According to rev-vdW-DF2, the band of the Si-O stretch of O bonded to Hf and Si (mixed with the Hf-O stretch of O bonded to Hf and Si; one mode per cell) at the reacting site before the step O-HfCl3* + iPrOH → O-HfCl2(OiPr)* + HCl (earlier: HfCl4 binds at O-H and loses Cl as HCl) on hydroxylated (101) face of α-cristobalite SiO2 with 4.9 OH nm⁻² present as single silanols (in-plane cell area of 1.6 nm²) (remark: such values missed their lab check in r2SCAN+rVV10) has a harmonic vibrational frequency of 998 cm⁻¹.
According to r2SCAN on r2SCAN+rVV10 geometries, the reaction B-N + CH3OH → B-OCH3 + H-N of one molecule with one B-N bond in amorphous SiBCN with 8% H (modelled as Si28B24N54C8H10) (at the bond with the lowest transition state found) (remark: barely checked against measurements; the glass is a bond-switching model; this glass's gap and easiest reactions may be those of defects; probably about 0.2 eV too low, to judge by coupled cluster on molecules; the molecule may have easier ways to react; the attacked bond doesn't fully break) has a barrier height from the molecule's lowest-energy configuration adjacent to the bond of 0.06 eV.
At the LAK with a full core hole on r2SCAN geometries level, an O atom (neighbours Ga at 1.86 Å (which has 5 O), Ga at 1.87 Å (4 O), Ga at 1.90 Å (5 O); 3.82 Å from the defect) at an O vacancy (charge 0; the missing O was bonded to 3 Ga; nearest metals Ga at 1.5 Å, Ga at 1.8 Å, Ga at 2.1 Å, Ga at 3.2 Å and Ga at 3.5 Å) in amorphous In-Ga-O with In:Ga = 1:5 (broadened by 1 eV, energy scale aligned to the experimental peak of ZnO) (remark: not checked against measurements; a learned potential made the glass) shows a X-ray absorption cross-section σ at O K-edge peak 1 of 4 of 1.02 Mb, an O K-edge XAS intensity at the top of peak 2 of 4 (as a cross section) of 0.93 Mb, an O K-edge NEXAFS cross section at the 3rd of 4 maxima of 0.95 Mb and a cross section at the 4th of 4 maxima in the O K-edge XANES of 0.87 Mb.
At the ωB97M-V//ωB97X-D3(BJ) level, the reactant complex of the gas-phase ligand exchange Co(acac)2 + SiH2I2 → Co(acac)I + SiH2IOC(CH3)(CHC(CH3)(O)) (quartet; acac: acetylacetonate) (remark: not checked against measurements) shows a 298 K enthalpy referenced to the isolated reactants of -28.8 kJ/mol.
At the r2SCAN on HSE06 geometries level, silver incorporated on the indium sublattice (AgIn) in bixbyite In2O3 (space group Ia-3) (charge -1, spin 1/2, on the In site with 6 O at a mean 2.19 Å, about C2 symmetry, nucleus: In with 6 O at 2.14 to 2.24 Å, 3.77 Å from the atom with the most spin, mean of 2 alike) shows a net spin within the atom's Voronoi cell of 0.001 electrons.
According to DD-PBE0 on HSE06 geometries, iron incorporated on the silicon sublattice (FeSi) in zinc blende Si0.5Ge0.5 (an ordered alloy, charge -2, spin 2, about Td symmetry, nucleus: Ge with 4 Si at 2.40 Å, 8.21 Å from the atom with the most spin, mean of 24 alike) (remark: the isotropic part lacks core polarization) has an isotropic hyperfine coupling A_iso of the ⁷³Ge nucleus of 0.95 MHz and an anisotropic ⁷³Ge hyperfine coupling constant b (A∥ = a + 2b) of -0.01 MHz.
According to HSE, interstitial H near the Si(111)/SiO2 interface (d = 2.0 Å from interface 1 into a-SiO2, bonding: 1 O (q = +1), 1 Si (q = -1)) (remark: one site in one model; its depth differs with its charge) has a M_tot (spin) for charge state -1 of 0.00 μ_B, a distance from the H atom to its nearest bonded neighbor, Si, in the -1 charge state of 1.525 Å and an intrinsic atomic orbital charge, H atom, q = -1 of -0.18 e.
At the r2SCAN+rVV10 level, a Si atom (in C3H9Si; bonded to 3 C, and to O of the surface) of reacted SiMe3Cl (split into C3H9Si (on O) and Cl (on Zn)) on ZnO(10-10) (wurtzite, clean surface) (at a coverage of 0.75/nm²) (remark: other products may be lower) shows a shortest Si–C bond of 1.86 Å, a Si-C bond length (max) of 1.88 Å, a distance from adsorbate Si to the bonded surface O atom of 1.70 Å and a height along the surface normal, measured from the adsorbate-free slab's topmost heavy atom of 1.8 Å.
According to PBEsol on r2SCAN geometries, Cr migration by the vacancy mechanism in ZrSi2 (space group Cmcm) (on Zr's site, paired with a vacancy of Zr, axes c < a < b) (remark: not checked against measurements; an upper bound; activation energies built on it missed their lab check) has a diffusion barrier along [100] of 4.31 eV, an upper estimate of the hopping barrier for two-dimensional migration within the (010) plane of 4.56 eV, an E_m (3D), upper bound of 5.61 eV and a highest saddle-point energy for solute jumps, relative to the most stable solute–vacancy pair of 3.24 eV.
At the rev-vdW-DF2 level, an ordered monolayer of the amine C8H19N (R-NH2 → RNH2*, R = octyl) on bare tetragonal SrTiO3(001), SrO-ended (grafting density 3.3 molecules/nm², 1 per simulation cell) (remark: not checked against measurements) shows a ΔE_rxn per molecule (vs uncoated surface + gas, negative if favourable) of -1.30 eV and an area-normalised energy of reaction between the uncoated substrate and the vapour (negative when exothermic) of -4.3 eV/nm².
According to r²SCAN, nickel incorporated on the gallium sublattice (NiGa) in zinc blende GaP (most stable geometry for each charge state) (remark: the spin is unsure; not checked against measurements) has a principal value of the isotropic elastic dipole tensor, P, for q = 0 (positive = expansive) of -3.8 eV.
At the rev-vdW-DF2 level, solid Nd(iPr-guan)3 (molecular crystal, space group C2/c, 4 formula units per primitive cell) (remark: this method missed its lab check on differences between like compounds; this functional's sublimation energies depend on the pseudopotentials) shows a static-lattice sublimation energy of 152.6 kJ/mol, a Δ_subH at 298 K (approximated by static Δ_subE − 2RT) of 147.6 kJ/mol, a negative of the intermolecular contribution to the lattice energy (−U_inter) of 165.9 kJ/mol and a molecular relaxation energy (gas-phase minimum minus isolated molecule at its crystal geometry) of -13.3 kJ/mol.
At the detailed balance with unit sticking on optB88-vdW//rev-vdW-DF2 level, the SiF2(CH3)2/Pt(111) adsorption system (remark: the same calculation in rev-vdW-DF2 missed its lab check on binding energies) shows a log10 k_des (s⁻¹) at 200 °C of 10.6, a log10 k_des (s⁻¹) at 300 °C of 11.4 and a log10 k_des (s⁻¹) at 400 °C of 11.9.
According to ωB97M-V//ωB97X-D3(BJ), the protolysis reaction ZrCl4(g) + HN(CH3)2(g) → Zr(N(CH3)2)Cl3(g) + HCl(g) has an Eckart tunneling correction factor for the highest transition state at 100 °C of 0.93, an Eckart tunneling correction factor for the highest transition state at 200 °C of 0.94, an Eckart tunneling correction factor for the highest transition state at 300 °C of 0.95 and an Eckart tunneling correction factor for the highest transition state at 400 °C of 0.96.
At the ωB97M-V//ωB97X-D3(BJ) level, gas-phase silyl group transfer between ZnCl2 and Si2Cl6 producing Zn(SiCl3)Cl and SiCl4 (remark: not checked against measurements) shows an enthalpy change from reactants to products at 298 K of -6.3 kJ/mol, a reaction Gibbs free energy (T = 100 °C, p = 1 bar) of -11.1 kJ/mol, a reaction Gibbs free energy (T = 200 °C, p = 1 bar) of -13.0 kJ/mol, a reaction Gibbs free energy (T = 300 °C, p = 1 bar) of -14.9 kJ/mol and a reaction Gibbs free energy (T = 400 °C, p = 1 bar) of -16.9 kJ/mol.
According to RPBE on r2SCAN geometries, the recoil ejection of WCl2 from the surface of initially bare W(110), then modified (added Cl: 7.1 per nm²) (kick along the outward normal to the group WCl2 as a whole with ligands that it shared with its neighbours, which has 10 W-W and 4 Cl-W bonds to the surface and whose W lies 1.93 Å below the highest atom, 0.85 nm² cell at 0 K) (remark: the same calculation in r2SCAN missed its lab check on differences between elements' cohesive energies) has a neutral WCl2 removal energy at frozen geometry of 10.63 eV.